Q: What does r²SCAN+rVV10 give for a top In atom (originally bonded to 5 O) carrying 1 Me2amd (the surface has 1 H on its O atoms; Me2amd = N,N'-dimethylacetamidinate) on bare bixbyite-type In2O3(111) (surface unit cell of 1.78 nm²)?
A: The Bader partial charge on the indium atom is 1.95 e, the sum of the Bader charges of the ligands is -0.58 e, the distance the In atom is displaced outwards is 0.14 angstrom, the smallest bond length linking the indium atom to the surface is 2.15 angstrom and the CN of In to the surface (remaining bonds, excluding ligands) is 5.